Crystal & Symmetry & Case & Method & Remark & Formation energy [eV per atom] & measured \\
\hline
Pb3SiGe4 & P3m1 & - & PBE+D3(BJ) & - & 0.31 & - \\
Rb2PtC2 & P-3m1 & - & DFT (LDA) & doubtful: it includes the strain energy of another functional's geometry & -0.01 & - \\
In2GaAlO4 & P-3m1 & - & SevenNet-l3i5 (machine-learned potential) & - & -1.72 & - \\
InGa5Al2N8 & P-42m & - & MACE-MPA-0 (machine-learned potential) & - & -0.67 & - \\
NaS (disodium disulfide) & Pm$\bar{3}$m, no. 221 & - & WC & - & -0.63 & Na2S2 (P-62m): formation enthalpy -94.9 kcal/mol (298 K) \\
ScGaO$_{3}$ & Cm, no. 8 & - & DFT-PBEsol & - & -2.69 & - \\
PdP6H12O4 & C2/m & - & rev-vdW-DF2 & - & -0.44 & - \\
Pb$_{2}$SeS & P4/mmm, no. 123 & - & DFT-PBEsol & - & -0.54 & - \\
GeSiO$_{4}$ & C222$_{1}$, no. 20 & - & DFT-PBE & doubtful: it includes the strain energy of another functional's geometry & -2.09 & - \\
Co$_{2}$NiAg & R3m, no. 160 & - & vdW-DF-C09 & doubtful: it includes the strain energy of another functional's geometry & 0.24 & - \\
CrNbO4 & Cmmm & - & DFT-r2SCAN & doubtful: it includes the strain energy of another functional's geometry & -2.69 & - \\
Mo$_{3}$WS$_{8}$ & P$\bar{6}$m2, no. 187 & - & optB88-vdW & - & -1.20 & - \\
ZnSnO$_{2}$ & P4/nmm, no. 129 & - & DFT-r2SCAN & doubtful: it includes the strain energy of another functional's geometry & -1.29 & - \\
In$_{2}$Ga$_{2}$SbAs$_{3}$ & Pm, no. 6 & - & DFT-PBEsol & - & -0.19 & - \\
Mg$_{2}$TeSe & P$\bar{6}$m2, no. 187 & - & DFT-PBEsol & - & -1.01 & - \\
V$_{5}$W$_{5}$Si$_{6}$ & Cm, no. 8 & - & DFT-PBE & - & -0.39 & - \\
La$_{4}$Ti$_{3}$O$_{12}$ & R$\bar{3}$, no. 148 & - & DFT-PBE & - & -3.30 & - \\
ZrSiC2 & P3m1 & P3m1 order with 12% unlike pairs & WC & doubtful: it includes the strain energy of another functional's geometry & -0.11 & - \\
TlYCdN$_{2}$ & Pmm2, no. 25 & - & TPSS & doubtful: it includes the strain energy of another functional's geometry & -0.06 & - \\
MgZnGe$_{4}$O$_{10}$ & Amm2, no. 38 & - & DFT (LDA) & - & -2.09 & - \\
La2NiTiO6 & Fm-3m & - & DFT-r2SCAN & not the ground state & -3.14 & - \\
SnCuO$_{2}$ & P4mm, no. 99 & - & SCAN & doubtful: it includes the strain energy of another functional's geometry & -0.92 & - \\
TaGe & F-43m & - & PET-OMat-S (machine-learned potential) & - & 1.03 & - \\
Ti$_{2}$WPdSi$_{4}$ & Pm, no. 6 & - & MACE-MPA-0 (machine-learned potential) & doubtful: it relaxed to a cell whose proportions differ from the given one's by over 8% & -0.42 & - \\
Nb$_{6}$C$_{5}$N & C2/m, no. 12 & - & optB88-vdW & doubtful: it includes the strain energy of another functional's geometry & -0.71 & - \\
Pb4Sn2Se4TeS & Amm2 & - & DFT (LDA) & doubtful: it includes the strain energy of another functional's geometry & -0.44 & - \\
ZrSi$_{3}$C$_{2}$Ge$_{2}$ & P3m1, no. 156 & - & rVV10 & - & 0.16 & - \\
Ni$_{2}$TlS$_{2}$ & I4/mmm, no. 139 & - & DFT-PBEsol & - & -0.37 & - \\
BaSrHf2O6 & No. 38 & - & DFT-r2SCAN & doubtful & -3.74 & - \\
Ga$_{3}$AlN$_{3}$Sb & P3m1, no. 156 & - & MACE-MPA-0 (machine-learned potential) & doubtful: it relaxed to a cell whose proportions differ from the given one's by over 8% & -0.28 & - \\
BaPbTiSnO$_{6}$ & Aem2, no. 39 & - & DFT-PBE & - & -2.24 & - \\
Hf$_{3}$Ni$_{7}$C$_{2}$ & P6$_{3}$/mmc, no. 194 & - & DFT-PBE & - & -0.22 & - \\